amorphous SiO2 with 4.1 × 10¹⁴ OH groups/cm², reaction O-H* + O-SiMe(OMe)2* → (O)2SiMe(OMe)* + MeOH (later ligand exchange; following O-H* + SiMe(OMe)3 → O-SiMe(OMe)2* + MeOH; the grafted Si is bonded to one O of the surface), 1.45 nm² surface cell | transition-state theory on HSE06-D3(BJ)//r2SCAN+rVV10 with a ωB97M-V cluster correction (remark: r2SCAN+rVV10 missed its lab check on barriers; one patch of a glass that a learned potential made) | lg(k/s⁻¹) for passage through the transition state at 100 °C: -5.3 | lg(k/s⁻¹) for passage through the transition state at 200 °C: -1.8 | lg(k/s⁻¹) for passage through the transition state at 300 °C: 0.5 | lg(k/s⁻¹) for passage through the transition state at 400 °C: 2.1